Calculated properties

crystal & case & theory & remark & result \\
\hline
gas-phase reaction ZrMe4 → ZrMe3 + Me & - & ωB97M(2)//PBE0-D3(BJ) & not checked against measurements & DH_298 (bond dissociation enthalpy) 313.2 kJ mol⁻¹ \\
gas-phase reaction AlF2 → AlF + F & - & ωB97M-V//PBE0-D3(BJ) & not checked against measurements & DH_298 (bond dissociation enthalpy) 418.6 kJ mol⁻¹; reaction Gibbs energy, Δ_rG, at T = 298 K and p = 1 bar 386 kJ mol⁻¹; reaction Gibbs energy, Δ_rG, at T = 500 K and p = 1 bar 364 kJ mol⁻¹; reaction Gibbs energy, Δ_rG, at T = 700 K and p = 1 bar 341 kJ mol⁻¹ \\
gas-phase reaction BMe3(PH3) → BMe3 + PH3 & - & r2SCAN-D4//PBE0-D3(BJ) & this method missed its lab check & DH_298 (bond dissociation enthalpy) 13.4 kJ mol⁻¹ \\
the gas-phase reaction SiCl2(AsH3) → SiCl2 + AsH3 & - & ωB97M-V//PBE0-D3(BJ) & not checked against measurements & DH_298 (bond dissociation enthalpy) 17.3 kJ mol⁻¹; reaction Gibbs energy, Δ_rG, at T = 298 K and p = 1 bar -21 kJ mol⁻¹; reaction Gibbs energy, Δ_rG, at T = 500 K and p = 1 bar -48 kJ mol⁻¹; reaction Gibbs energy, Δ_rG, at T = 700 K and p = 1 bar -75 kJ mol⁻¹ \\
the gas-phase reaction Cr(hfac)3 → Cr(hfac)2 + hfac & hfac: hexafluoroacetylacetonato & ωB97M(2)//PBE0-D3(BJ) & not checked against measurements & DH_298 (bond dissociation enthalpy) 347.9 kJ mol⁻¹ \\
gas-phase reaction ZnCl2(NH2Me) → ZnCl2 + MeNH2 & - & r2SCAN-D4//PBE0-D3(BJ) & not checked against measurements & DH_298 (bond dissociation enthalpy) 98.3 kJ mol⁻¹ \\
gas-phase reaction CoCl(CO)4 → Co(CO)4 + Cl & - & ωB97M-V//PBE0-D3(BJ) & a ground state's spin is unsure & DH_298 (bond dissociation enthalpy) 246.9 kJ mol⁻¹; reaction Gibbs energy, Δ_rG, at T = 298 K and p = 1 bar 205 kJ mol⁻¹; reaction Gibbs energy, Δ_rG, at T = 500 K and p = 1 bar 176 kJ mol⁻¹; reaction Gibbs energy, Δ_rG, at T = 700 K and p = 1 bar 147 kJ mol⁻¹ \\
gas-phase reaction SiCpMe3 → SiCpMe2 + Me & - & r2SCAN-D4//PBE0-D3(BJ) & - & DH_298 (bond dissociation enthalpy) 354.2 kJ mol⁻¹ \\
the gas-phase reaction GeMe3(SiH3) → GeMe3 + SiH3 & - & ωB97M(2)//PBE0-D3(BJ) & - & DH_298 (bond dissociation enthalpy) 311.6 kJ mol⁻¹ \\
the gas-phase reaction PPhCl2 → PCl2 + Ph & - & PBE0-D3(BJ) & not checked against measurements & DH_298 (bond dissociation enthalpy) 323.6 kJ mol⁻¹; ΔS_rxn at 298 K and 1 bar 183 J/(mol K) \\
the gas-phase reaction Mo(OMe)6 → Mo(OMe)5 + OMe & - & CCSD(T)//PBE0-D3(BJ) & not checked against measurements & DH_298 (bond dissociation enthalpy) 235.1 kJ mol⁻¹ \\
gas-phase reaction Sc(iBu)3 → Sc(iBu)2 + iBu & - & ωB97M-V//PBE0-D3(BJ) & not checked against measurements & DH_298 (bond dissociation enthalpy) 297.5 kJ mol⁻¹; reaction Gibbs energy, Δ_rG, at T = 298 K and p = 1 bar 238 kJ mol⁻¹; reaction Gibbs energy, Δ_rG, at T = 500 K and p = 1 bar 195 kJ mol⁻¹; reaction Gibbs energy, Δ_rG, at T = 700 K and p = 1 bar 153 kJ mol⁻¹ \\
gas-phase reaction AlF3(NH3) → AlF3 + NH3 & - & ωB97M-V//PBE0-D3(BJ) & this method missed its lab check & DH_298 (bond dissociation enthalpy) 164.1 kJ mol⁻¹; reaction Gibbs energy, Δ_rG, at T = 298 K and p = 1 bar 124 kJ mol⁻¹; reaction Gibbs energy, Δ_rG, at T = 500 K and p = 1 bar 96 kJ mol⁻¹; reaction Gibbs energy, Δ_rG, at T = 700 K and p = 1 bar 69 kJ mol⁻¹ \\
the gas-phase reaction Te(vinyl)Cl → TeCl + vinyl & - & ωB97M-V//PBE0-D3(BJ) & not checked against measurements; spin-orbit coupling is treated only roughly & DH_298 (bond dissociation enthalpy) 251.3 kJ mol⁻¹; reaction Gibbs energy, Δ_rG, at T = 298 K and p = 1 bar 204 kJ mol⁻¹; reaction Gibbs energy, Δ_rG, at T = 500 K and p = 1 bar 172 kJ mol⁻¹; reaction Gibbs energy, Δ_rG, at T = 700 K and p = 1 bar 140 kJ mol⁻¹ \\
gas-phase reaction Ir(thd)(C2H4)2 → Ir(thd)(C2H4) + C2H4 & thd: 2,2,6,6-tetramethyl-3,5-heptanedionato & ωB97M-V//PBE0-D3(BJ) & not checked against measurements & DH_298 (bond dissociation enthalpy) 227.4 kJ mol⁻¹; reaction Gibbs energy, Δ_rG, at T = 298 K and p = 1 bar 172 kJ mol⁻¹; reaction Gibbs energy, Δ_rG, at T = 500 K and p = 1 bar 134 kJ mol⁻¹; reaction Gibbs energy, Δ_rG, at T = 700 K and p = 1 bar 97 kJ mol⁻¹ \\
gas-phase reaction GaEt2 → GaEt + Et & - & ωB97M-V//PBE0-D3(BJ) & not checked against measurements & DH_298 (bond dissociation enthalpy) 120.4 kJ mol⁻¹; reaction Gibbs energy, Δ_rG, at T = 298 K and p = 1 bar 67 kJ mol⁻¹; reaction Gibbs energy, Δ_rG, at T = 500 K and p = 1 bar 29 kJ mol⁻¹; reaction Gibbs energy, Δ_rG, at T = 700 K and p = 1 bar -8 kJ mol⁻¹ \\
gas-phase reaction PMe2(nPr) → PMe2 + nPr & - & ωB97M(2)//PBE0-D3(BJ) & - & DH_298 (bond dissociation enthalpy) 307.1 kJ mol⁻¹ \\
gas-phase reaction IrCp(CO)(thf) → IrCp(thf) + CO & thf: tetrahydrofuran & ωB97M-V//PBE0-D3(BJ) & not checked against measurements & DH_298 (bond dissociation enthalpy) 258.7 kJ mol⁻¹; reaction Gibbs energy, Δ_rG, at T = 298 K and p = 1 bar 207 kJ mol⁻¹; reaction Gibbs energy, Δ_rG, at T = 500 K and p = 1 bar 171 kJ mol⁻¹; reaction Gibbs energy, Δ_rG, at T = 700 K and p = 1 bar 136 kJ mol⁻¹ \\
the gas-phase reaction SiCl3(NEt2) → SiCl2(NEt2) + Cl & - & ωB97M-V//PBE0-D3(BJ) & - & DH_298 (bond dissociation enthalpy) 470.5 kJ mol⁻¹; reaction Gibbs energy, Δ_rG, at T = 298 K and p = 1 bar 428 kJ mol⁻¹; reaction Gibbs energy, Δ_rG, at T = 500 K and p = 1 bar 398 kJ mol⁻¹; reaction Gibbs energy, Δ_rG, at T = 700 K and p = 1 bar 368 kJ mol⁻¹ \\
gas-phase reaction GeEt2 → GeEt + Et & - & PBE0-D3(BJ) & - & DH_298 (bond dissociation enthalpy) 247.4 kJ mol⁻¹; ΔS_rxn at 298 K and 1 bar 187 J/(mol K) \\
gas-phase reaction PH2(OH) → PH2 + OH & - & ωB97M(2)//PBE0-D3(BJ) & not checked against measurements & DH_298 (bond dissociation enthalpy) 375.7 kJ mol⁻¹ \\
gas-phase reaction Y(iPrCp)3 → Y(iPrCp)2 + iPrCp & - & r2SCAN-D4//PBE0-D3(BJ) & not checked against measurements & DH_298 (bond dissociation enthalpy) 377.5 kJ mol⁻¹ \\
gas-phase reaction RhF3 → RhF2 + F & - & ωB97M(2)//PBE0-D3(BJ) & not checked against measurements & DH_298 (bond dissociation enthalpy) 247.5 kJ mol⁻¹ \\
gas-phase reaction Si(NMe2)3(StBu) → Si(NMe2)3 + StBu & - & CCSD(T)//PBE0-D3(BJ) & not checked against measurements & DH_298 (bond dissociation enthalpy) 377.7 kJ mol⁻¹ \\